Computed values

β-Co2As2O7 [C2/m], at 5 GPa
functional: PBEsol+U+SOC
largest spin moment on one atom: 2.743 μB
largest orbital moment on one atom, in size: 0.168 μB